Calculated properties

the surface reaction CH₃N(CH₃)CH₂C(CH₂)O* → CH₃N(CH₃)CHC(CH₂)O* + H* on the Ni-terminated δ-Ni₂Si(100) surface (axes b < a < c) was studied in RPBE//rev-vdW-DF2, where its activation barrier from the adsorbed reactant equals 0.90 eV.
Within optB88-vdW//rev-vdW-DF2, the reaction CO* → C* + O* on Mo(110) precovered with 10.7 O per nm² (1.12 nm² cell) (remark: the same calculation in rev-vdW-DF2 missed its lab check on clean surfaces' barriers; the layer has a lower arrangement that the search missed; the layer rearranges into a higher form than its reference, and a lower one may exist) is found to have an activation barrier from the adsorbed reactant of 1.23 eV, a reverse activation barrier from the separately adsorbed products of 2.51 eV and an energy of the transition state less that on the clean surface, both relative to the gas of 0.72 eV.
Within RPBE//rev-vdW-DF2, the reaction Al(CH3)3* → Al(CH3)2* + CH3* on Rh(111) is found to have an activation barrier from the adsorbed reactant of 0.02 eV and an energy of the transition state relative to the gas-phase reactant of -0.84 eV.
the dissociation of adsorbed CH₃C(CH₃)O into adsorbed CH₃C(CH₂)O and H on Ru(0001) was studied in optB88-vdW//rev-vdW-DF2 (remark: the same calculation in rev-vdW-DF2 missed its lab check), where its activation barrier from the adsorbed reactant equals 0.41 eV and its energy of the transition state relative to the gas-phase reactant equals -0.67 eV.
the reaction Cu(hfac)2* → Cu(CF3C(O)CC(CF3)O)(hfac)* + H* on Al-terminated θ-CuAl2(001) precovered with 2.7 CH3 per nm² (1.83 nm² cell, hfac: hexafluoroacetylacetonate) was studied in r2SCAN+rVV10//rev-vdW-DF2 (remark: the same calculation in rev-vdW-DF2 missed its lab check on clean surfaces' barriers; the surface itself rearranges; it may split as it lands; the barrier may be too high, as the path starts above the reactants' lowest state), where its activation barrier from the adsorbed reactant equals 3.11 eV.
the surface reaction CH₃CHC_ads → CH₂CHC_ads + H_ads on TiN(100), N/Ti termination was studied in optB88-vdW//rev-vdW-DF2 (remark: the same calculation in rev-vdW-DF2 missed its lab check), where its activation barrier from the adsorbed reactant equals 1.27 eV.
the dissociation of adsorbed CCHOH into adsorbed CCHO and H on Ir(111) was studied in r2SCAN+rVV10//rev-vdW-DF2 (remark: the same calculation in rev-vdW-DF2 missed its lab check), where its activation barrier from the adsorbed reactant equals 0.64 eV.
Within r2SCAN+rVV10//rev-vdW-DF2, the reaction AlH(CH3)2* → AlH(CH3)* + CH3* on Al-terminated Al3Ta(110) (remark: the same calculation in rev-vdW-DF2 missed its lab check) is found to have an activation barrier from the adsorbed reactant of 0.54 eV and an energy of the transition state relative to the gas-phase reactant of -1.41 eV.
Within optB88-vdW//rev-vdW-DF2, the reaction TaI2* → TaI* + I* on Si-terminated TaSi2(10-12) (remark: the same calculation in rev-vdW-DF2 missed its lab check; the surface itself rearranges) is found to have an activation barrier from the adsorbed reactant of 0.23 eV.
Within rev-vdW-DF2, the decomposition of adsorbed TiI₄ to adsorbed TiI₃ and adsorbed I on silicon-terminated C54 TiSi₂(111) with 10.3 preadsorbed chlorine atoms per square nanometer (supercell area of 1.36 nm²) (remark: this method missed its lab check on clean surfaces' barriers; the surface itself rearranges; the layer rearranges into a lower form than its reference; it may split as it lands; the layer has a lower arrangement that the search missed; counts from the reactant's rearranged layer; the top may be too high, as its layer is in a higher form than the reactant's; may include a further rebuilding of the surface) is found to have an activation barrier from the adsorbed reactant of 1.41 eV.
Within optB88-vdW//rev-vdW-DF2, the reaction SiI2CH3* → CH3* + SiI2* on Cu(111) (remark: the same calculation in rev-vdW-DF2 missed its lab check; the barrier may be too low, as DFT didn't follow the whole path) is found to have an activation barrier from the adsorbed reactant of 1.43 eV.
the reaction MoOI* → MoI* + O* on Si-terminated tetragonal MoSi2(112) was studied in rev-vdW-DF2 (remark: this method missed its lab check), where its activation barrier from the adsorbed reactant equals 0.98 eV.
Within rev-vdW-DF2, Ti(CH₃)Cl* dissociation to Ti(CH₃)* + Cl* on the (110) face of the γ phase of TiAl, Al-terminated (remark: this method missed its lab check) is found to have an activation barrier from the adsorbed reactant of 0.96 eV.
the reaction cyclo[CH(SiH₂)CHCHCHCH]* → (Cp)* + SiH₂* on Si-terminated NiSi₂(111) was studied in rev-vdW-DF2 (remark: this method missed its lab check), where its activation barrier from the adsorbed reactant equals 1.23 eV.
SiH₃Cl* dissociation to SiH₃* and Cl* on NiSi(010) with mixed Ni/Si termination (indexed with b < a < c) was studied in optB88-vdW//rev-vdW-DF2 (remark: the same calculation in rev-vdW-DF2 missed its lab check), where its activation barrier from the adsorbed reactant equals 0.27 eV and its energy of the transition state relative to the gas-phase reactant equals -0.57 eV.
Within r2SCAN+rVV10//rev-vdW-DF2, the surface reaction BBB_ads → B2_ads + B_ads on IrAl(110), Al/Ir termination (remark: the same calculation in rev-vdW-DF2 missed its lab check) is found to have an activation barrier from the adsorbed reactant of 1.12 eV.
Within r2SCAN+rVV10//rev-vdW-DF2, H loss from Ta(NH₃)F₂* to give Ta(NH₂)F₂* and H* on the N-terminated (101̄1) facet of epsilon-TaN (remark: the same calculation in rev-vdW-DF2 missed its lab check) is found to have an activation barrier from the adsorbed reactant of 0.70 eV.
Within rev-vdW-DF2, oxygen transfer from CH₃C(O)CHC(CH₂)O* to the Sc/Si-terminated ScSi(010) surface (c < a < b axis convention) to give CH₃C(O)CHCCH₂* and O* (remark: this method missed its lab check; the program warned about an electronic state) is found to have an activation barrier from the adsorbed reactant of 1.23 eV.
the reaction MoCpN* → Mo(Cp)* + N* on Mo/N-terminated β-Mo2N(001) was studied in optB88-vdW//rev-vdW-DF2 (remark: the same calculation in rev-vdW-DF2 missed its lab check), where its activation barrier from the adsorbed reactant equals 0.53 eV.
Within RPBE//rev-vdW-DF2, the surface reaction CH₃N(CH₂)CH₂CH₂N(CH₃)CH₃_ads → CH₃N(CH)CH₂CH₂N(CH₃)CH₃_ads + H_ads on CoAl(110), Al/Co termination is found to have an activation barrier from the adsorbed reactant of 0.29 eV.
the dissociation of adsorbed CH₂CHC(O)CHCCHC into adsorbed CHCHC(O)CHCCHC and H on Ni(111) was studied in r2SCAN+rVV10//rev-vdW-DF2 (remark: the same calculation in rev-vdW-DF2 missed its lab check), where its activation barrier from the adsorbed reactant equals 1.00 eV.
cleavage of hydrogen from surface-bound CH₃CCH₂, with CH₃CCH and H both staying adsorbed, on Al₃Ti(110) terminated by aluminum was studied in rev-vdW-DF2 (remark: this method missed its lab check), where its activation barrier from the adsorbed reactant equals 0.46 eV.
Within r2SCAN+rVV10//rev-vdW-DF2, the fragmentation of adsorbed Co(PF₃)₄ into Co(PF₃)₃ and PF₃ adspecies on Si-terminated CoSi₂(111) (remark: the same calculation in rev-vdW-DF2 missed its lab check; the surface itself rearranges; the saddle is mainly another motion than the bond's breaking) is found to have an activation barrier from the adsorbed reactant of 0.08 eV.
Within r2SCAN+rVV10//rev-vdW-DF2, Al–Cl bond cleavage in adsorbed Al(CH₃CH(CH₂)CH₃)Cl to give adsorbed Al(CH₃CH(CH₂)CH₃) and Cl on Al/Rh-terminated RhAl(110) (remark: the same calculation in rev-vdW-DF2 missed its lab check) is found to have an activation barrier from the adsorbed reactant of 0.06 eV.
cleavage of iodine from surface-bound SiHI, with SiH and I both staying adsorbed, on NbSi₂(101̄2) terminated by silicon was studied in RPBE//rev-vdW-DF2 (remark: the saddle is mainly another motion than the bond's breaking), where its activation barrier from the adsorbed reactant equals 0.58 eV.
Within optB88-vdW//rev-vdW-DF2, the reaction SiBrI* → SiBr* + I* on Si-terminated TiSi(210) (axes b < c < a) (remark: the same calculation in rev-vdW-DF2 missed its lab check) is found to have an activation barrier from the adsorbed reactant of 0.10 eV.
Within optB88-vdW//rev-vdW-DF2, the reaction SiClF* → SiCl* + F* on Si-terminated Mo3Si(110) (remark: the same calculation in rev-vdW-DF2 missed its lab check) is found to have an activation barrier from the adsorbed reactant of 0.71 eV.
the surface reaction NH₂CH₂CH₂NH₂_ads → NH₂CH₂CH₂NH_ads + H_ads on NiAl(110), Al/Ni termination was studied in rev-vdW-DF2 (remark: this method missed its lab check), where its activation barrier from the adsorbed reactant equals 0.84 eV and its energy of the transition state relative to the gas-phase reactant equals -0.70 eV.
Within optB88-vdW//rev-vdW-DF2, the surface reaction Hf(NH)Cl_ads → HfNCl_ads + H_ads on HfN(100), Hf/N termination (remark: the same calculation in rev-vdW-DF2 missed its lab check; the program warned about an electronic state; the barrier may be too low, as DFT didn't follow the whole path) is found to have an activation barrier from the adsorbed reactant of 1.17 eV.
Within optB88-vdW//rev-vdW-DF2, cleavage of hydrogen from surface-bound CH₃C(CH₃)C(CH₃)CH₃, with CH₃C(CH₂)C(CH₃)CH₃ and H both staying adsorbed, on RuAl(100) terminated by aluminum (remark: the same calculation in rev-vdW-DF2 missed its lab check) is found to have an activation barrier from the adsorbed reactant of 0.98 eV and an energy of the transition state relative to the gas-phase reactant of 0.21 eV.
AlH(N(CH₃)₃)* → Al(N(CH₃)₃)* + H* on the Al/Sc-terminated Al₃Sc(111) surface was studied in optB88-vdW//rev-vdW-DF2 (remark: the same calculation in rev-vdW-DF2 missed its lab check), where its activation barrier from the adsorbed reactant equals 0.33 eV.
the reaction Ru(C6H6)* → Ru* + C6H6* on Ru/Si-terminated CsCl-type RuSi(110) was studied in rev-vdW-DF2 (remark: this method missed its lab check; only an estimate, as no saddle converged), where its activation barrier from the adsorbed reactant equals 1.87 eV.